[r2SCAN+D3(BJ)-ATM] monoclinic SnGe₃Si₂N₈ in Pm, #6, neutral Nᵢ defect, 28-site supercell: total spin magnetic moment of the cell = 1 μB, largest atomic spin magnetic moment = 0.268 μB
[r2SCAN+D3(BJ)] monoclinic gallium aluminum nitride (GaAl₂N₃) in Cm, #8, neutral V_Ga defect (site 2 of 2), 24-site supercell: total spin magnetic moment of the cell = 3 μB, largest atomic spin magnetic moment = 0.521 μB
[PBE+D3(BJ)] monoclinic titanium trisulfide in P2₁/m, #11, Cl_S defect (site 3 of 3), biaxial ε_∥ = +0.75% on (001), 4.17% Cl (remark: doubtful): total spin magnetic moment of the cell = 0.333 μB, largest atomic spin magnetic moment = 0.084 μB
[hybrid DFT (HSE06)] hexagonal WMoS₂Te₂ in P6̄m2, #187, As_S defect, 1-in-8 replacement (remark: doubtful): total spin magnetic moment of the cell = 0.500 μB, largest atomic spin magnetic moment = 0.072 μB